Simulation summary

With r2SCAN+D3(BJ), we obtain for Ga2AlTl3S3Se3 (space group Cm, no. 8) an average of the 4 shortest interatomic distances from the Tl site of 2.654 Å.